First-principles data

Q: What does r2SCAN meta-GGA give for PPt₅Tl (P4/mmm)?
A: The bulk modulus is 212 GPa.

Task: estimate the r2SCAN+rVV10 result for As₄La₈SSe₃ (R3̄m).
Answer: bulk modulus 75 GPa

Task: estimate the r2SCAN meta-GGA result for C15 Fe₂Hf.
Answer: bulk modulus 154 GPa

Task: estimate the r2SCAN meta-GGA result for Ag₃Au₄Mn (I4/mmm).
Answer: bulk modulus 126 GPa